Simulation summary

According to rev-vdW-DF2, NbMo2ReS8 in #25 has a N(E) within ~0.4 eV of E<sub>F</sub> of 0.408 states/eV per atom.

According to LDA, LiTi3S6 in P-3m1 has a N(E) within ~0.4 eV of E<sub>F</sub> of 0.361 states/eV per atom.

According to GGA-PBE, orthorhombic PtPdSi<sub>2</sub> in Pmc2<sub>1</sub>, #26 (-2% biaxial strain in the (001) plane, indexed on the ordered cell) has a N(E) within ~0.4 eV of E<sub>F</sub> of 0.266 states/eV per atom.

According to GGA-PBEsol, a neutral Si<sub>V</sub> center in orthorhombic VTi<sub>3</sub>Si<sub>4</sub> in Pmmm, #47 (32-atom supercell) has a N(E) within ~0.4 eV of E<sub>F</sub> of 0.618 states/eV per atom.

According to GGA-PBE, tetragonal TaTiCN in P4/mmm, #123 has a N(E) within ~0.4 eV of E<sub>F</sub> of 0.365 states/eV per atom.

At the PBE+D3(BJ) level, an I<sub>Se</sub> center in trigonal MoTaS<sub>3</sub>Se in P3m1, #156 (sublattice concentration 1/4) shows a N(E) within ~0.4 eV of E<sub>F</sub> of 0.357 states/eV per atom.

At the SCAN level, tetragonal Ba<sub>3</sub>HfNb<sub>2</sub>O<sub>9</sub> in P4/mmm, #123 shows a N(E) within ~0.4 eV of E<sub>F</sub> of 0.177 states/eV per atom.

At the GGA-PBE level, a W<sub>Ta</sub> center in hexagonal ordered Ta<sub>0.25</sub>Nb<sub>0.75</sub>N in P-6m2, #187 (sublattice concentration 1/4) shows a N(E) within ~0.4 eV of E<sub>F</sub> of 0.093 states/eV per atom.

According to r2SCAN+rVV10, trigonal ordered PtS<sub>0.5</sub>Se<sub>1.5</sub> in P3m1, #156 has a N(E) within ~0.4 eV of E<sub>F</sub> of 0.188 states/eV per atom.

At the AM05 level, a neutral O<sub>i</sub> center in orthorhombic TaWMo<sub>2</sub>Si<sub>8</sub> in Pmmm, #47 (24-atom supercell) shows a N(E) within ~0.4 eV of E<sub>F</sub> of 0.204 states/eV per atom.

According to r²SCAN, trigonal GaAlNAs in P3m1, #156 has a N(E) within ~0.4 eV of E<sub>F</sub> of 0.085 states/eV per atom.

At the GGA-PBEsol level, S substituting for P in Ga2NP in P3m1 (1 in 9) shows a N(E) within ~0.4 eV of E<sub>F</sub> of 0.061 states/eV per atom.

At the PBE+D3(BJ) level, a Br<sub>S</sub> center (site 2 of 2) in monoclinic ordered HfS<sub>0.5</sub>Se<sub>0.5</sub>Te in Cm, #8 (sublattice concentration 1/4) shows a N(E) within ~0.4 eV of E<sub>F</sub> of 0.240 states/eV per atom.

According to r²SCAN, a neutral V<sub>Ni</sub> center (site 2 of 3) in orthorhombic Fe<sub>3</sub>CoNi<sub>8</sub> in Cmmm, #65 (24-atom supercell) has a N(E) within ~0.4 eV of E<sub>F</sub> of 0.553 states/eV per atom, a spin polarization around the Fermi energy of -48.97 %, a net magnetic moment of the simulation cell (spin only) of 32.29 μB and a maximum local spin moment of 3.208 μB.

According to rev-vdW-DF2, a Sb<sub>Te</sub> center (next to 3 Ta) in hexagonal TaWTe<sub>4</sub> in P-6m2, #187 (6.25% Sb doping) (remark: doubtful: the average over energy may be far from the value at the Fermi level itself, and can even change the other way) has a N(E) within ~0.4 eV of E<sub>F</sub> of 0.471 states/eV per atom.

At the LDA level, TiWCP in R3m shows a N(E) within ~0.4 eV of E<sub>F</sub> of 0.495 states/eV per atom.